First-principles data

[r²SCAN+rVV10 with HSE06 band edges] ordered CdSnSb0.5P1.5 (C2), point defect Sn_{Cd}, at the allowed chemical potentials that minimize its formation energy (remark: further charges may be stable): formation energy (charge +2, Fermi level at VBM) = -0.22 eV, formation energy (charge +1, Fermi level at VBM) = 0.44 eV, formation energy (charge 0, Fermi level at VBM) = 1.18 eV
[HSE06] w-AlN, (Ga_{Al} + Mg_{Al}) complex: binding energy of the complex for Fermi level at the valence band maximum (energy cost of separating the pair) = 0.02 eV, binding energy of the complex for Fermi level in the middle of the gap (energy cost of separating the pair) = -0.02 eV, binding energy of the complex for Fermi level at the conduction band minimum (energy cost of separating the pair) = -0.02 eV, binding energy of the complex for neutral pair from neutral constituents (energy cost of separating the pair) = 0.02 eV
[HSE06] Cs2KTiF6(0 1 1) surface (Immm), terminated by half a layer of K over Cs, from the bulk band edges (remark: The ionisation energy lies outside the usual range, so it may be wrong): conduction band minimum below the vacuum level = -0.90 eV
[r²SCAN] Sr6Pt(CN2)2N3 (P21212), (110) surface, ending in Sr over N, Sr, N and N: workfunction = 2.06 eV
[r²SCAN] InGaZnO4 (P2/m), (Al_{Zn} + Li_{Zn}) complex, alloy with ordered site occupancy: binding energy of the complex for Al_{Zn}• + Li_{Zn}′ -> (Al_{Zn}-Li_{Zn})× (energy cost of separating the pair) = 0.47 eV
[r²SCAN] Cr2VTe4 (C2/m): DOS at E_F with SOC = 0.34 per eV per atom
[r²SCAN with HSE06 band edges] orthorhombic Bi2SiO5 (Cmc2_1), point defect H_{i}: (+1/-1) transition level above the valence band = 3.30 eV, (+1/-1) transition level below the conduction band = 0.72 eV
[HSE06] zincblende ZnTe, point defect H_{Te}: (+1/-1) transition level above the valence band = 1.48 eV, (+1/-1) transition level below the conduction band = 0.84 eV, (-1/-2) double acceptor level above the valence band = 2.00 eV, (-1/-2) double acceptor level below the conduction band = 0.32 eV